Computed values

zirconium hafnium nitride (Zr2HfN3) (Immm, #71) by TPSS -> density of states within about 0.2 eV of the Fermi level 0.314 states/eV per atom
Co3Ti3Ge2Si (P-6, #174), -0.75% biaxial strain in the (10-10) plane by DFT (PBEsol) -> density of states within about 0.2 eV of the Fermi level 0.782 states/eV per atom, energy relative to the unstrained cell 1.918 meV/atom, mean in-plane stress, positive in tension -2.548 GPa
AlB2-type tantalum diboride (P6/mmm, #191) by DFT (LDA) -> density of states within about 0.2 eV of the Fermi level 0.308 states/eV per atom, mean Fermi velocity 9.214 10⁵ m/s
ordered ReSSe0.5Te0.5 (P3m1, #156) by PBE+D3(BJ) -> density of states within about 0.2 eV of the Fermi level 0.798 states/eV per atom
Mn2FeCSi (P4/mmm, #123) by DFT (PBE) -> density of states within about 0.2 eV of the Fermi level 0.796 states/eV per atom, spin polarisation near the Fermi level -43.76 %, largest spin moment on one atom 0.951 μB
hexagonal GaMn3 by DFT (PBEsol) (remark: not the ground state) -> density of states within about 0.2 eV of the Fermi level 1.629 states/eV per atom, spin polarisation near the Fermi level 58.02 %, largest spin moment on one atom 1.169 μB [expt.: ordered moment 2.4 μB (D0_19, for Mn)]
NbMo2 intermetallic (Fmmm, #69), on the lattice of WMo2 by LAK -> density of states within about 0.2 eV of the Fermi level 0.469 states/eV per atom, mean Fermi velocity 8.697 10⁵ m/s
CoRuSn4 intermetallic (P4/mmm, #123) by DFT (PBEsol) -> density of states within about 0.2 eV of the Fermi level 0.725 states/eV per atom